Simulation summary

With DFT (r2SCAN), we obtain for N_As in cubic AlGa₇As₈ (space group F-43m, #216) (ordered alloy, 16e site, first shell of 1 Al and 3 Ga atoms, mean neighbour distance 2.45 Å) a Bader charge of the N atom (defect charge 0) of -1.76 e.